First-principles data

crystal  symmetry  system  functional  remark  result
TaPt3  #59  r2SCAN structure, axes a < c < b  LAK + Boltzmann transport with a constant relaxation time  the same calculation in r2SCAN missed its lab check on Hall coefficients for a constant mean free path; so anisotropic that a polycrystal's value can lie far from the mean  weak-field ordinary Hall coefficient at 295 K with the magnetic field along the a axis 7.52 ×10⁻¹⁰ m³/C; ordinary Hall coefficient for B ∥ b and ω_cτ ≪ 1 at 295 K (R_H < 0 for electrons) 1.67 ×10⁻¹⁰ m³/C; ordinary weak-field Hall coefficient at 295 K with the field along the c axis (negative for electron-like carriers) 2.06 ×10⁻¹⁰ m³/C; direction-averaged ordinary low-field Hall coefficient R_H at 295 K (negative for electrons) 3.75 ×10⁻¹⁰ m³/C
BaAg5  P6/mmm  r2SCAN structure  HSE06 + Boltzmann transport with a constant relaxation time  the same calculation in r2SCAN missed its lab check on Hall coefficients for a constant mean free path; a component's sign depends on the scattering that is assumed; so anisotropic that a polycrystal's value can lie far from the mean  weak-field ordinary Hall coefficient at 295 K with the magnetic field along the a axis 0.490 ×10⁻¹⁰ m³/C; ordinary weak-field Hall coefficient at 295 K with the field along the c axis (negative for electron-like carriers) -5.04 ×10⁻¹⁰ m³/C; direction-averaged ordinary low-field Hall coefficient R_H at 295 K (negative for electrons) -1.35 ×10⁻¹⁰ m³/C
BaNiO3-type barium titanium trisulfide  -  r2SCAN structure  r²SCAN + spin-orbit coupling + Boltzmann transport with a constant mean free path  the same calculation in r2SCAN missed its lab check; its Fermi surface is small, so slight doping could change this greatly; it has a gap, or nearly one, in some functional, so may be no metal; a component's sign depends on the scattering that is assumed; may not be converged  weak-field ordinary Hall coefficient at 295 K with the magnetic field along the a axis -94.7 ×10⁻¹⁰ m³/C; ordinary weak-field Hall coefficient at 295 K with the field along the c axis (negative for electron-like carriers) 187 ×10⁻¹⁰ m³/C; direction-averaged ordinary low-field Hall coefficient R_H at 295 K (negative for electrons) -0.875 ×10⁻¹⁰ m³/C
SrHg2  #74  r2SCAN structure, axes a < b < c  r²SCAN + spin-orbit coupling + Boltzmann transport with a constant relaxation time  the same calculation in r2SCAN missed its lab check on Hall coefficients for a constant mean free path; a component's sign depends on the scattering that is assumed  weak-field ordinary Hall coefficient at 295 K with the magnetic field along the a axis 2.92 ×10⁻¹⁰ m³/C; ordinary Hall coefficient for B ∥ b and ω_cτ ≪ 1 at 295 K (R_H < 0 for electrons) 21.3 ×10⁻¹⁰ m³/C; ordinary weak-field Hall coefficient at 295 K with the field along the c axis (negative for electron-like carriers) 1.62 ×10⁻¹⁰ m³/C; direction-averaged ordinary low-field Hall coefficient R_H at 295 K (negative for electrons) 8.62 ×10⁻¹⁰ m³/C
KCu4Sb2  #166  r2SCAN structure  r²SCAN + spin-orbit coupling + Boltzmann transport with a constant mean free path  the same calculation in r2SCAN missed its lab check; the mean Hall coefficient's sign depends on the scattering that is assumed; so anisotropic that a polycrystal's value can lie far from the mean; numerically unsure, as it hardly conducts in one direction  weak-field ordinary Hall coefficient at 295 K with the magnetic field along the a axis 18.5 ×10⁻¹⁰ m³/C; ordinary weak-field Hall coefficient at 295 K with the field along the c axis (negative for electron-like carriers) 5.84 ×10⁻¹⁰ m³/C; direction-averaged ordinary low-field Hall coefficient R_H at 295 K (negative for electrons) 14.2 ×10⁻¹⁰ m³/C
Mg2Ir5GaB2  #127  r2SCAN structure  r²SCAN + spin-orbit coupling + Boltzmann transport with a constant relaxation time  the same calculation in r2SCAN missed its lab check on Hall coefficients for a constant mean free path  weak-field ordinary Hall coefficient at 295 K with the magnetic field along the a axis 2.67 ×10⁻¹⁰ m³/C; ordinary weak-field Hall coefficient at 295 K with the field along the c axis (negative for electron-like carriers) 8.98 ×10⁻¹⁰ m³/C; direction-averaged ordinary low-field Hall coefficient R_H at 295 K (negative for electrons) 4.77 ×10⁻¹⁰ m³/C
half-Heusler MgNiBi  F-43m  r2SCAN structure  LAK + Boltzmann transport with a constant relaxation time  the same calculation in r2SCAN missed its lab check on Hall coefficients for a constant mean free path  low-field ordinary Hall constant at 295 K (positive if hole-like) 1.78 ×10⁻¹⁰ m³/C
D03 Ni3Sb  -  r2SCAN structure  LAK + Boltzmann transport with a constant relaxation time  the same calculation in r2SCAN missed its lab check on Hall coefficients for a constant mean free path; the lattice has imaginary phonons at 295 K in one or more functionals  low-field ordinary Hall constant at 295 K (positive if hole-like) 0.248 ×10⁻¹⁰ m³/C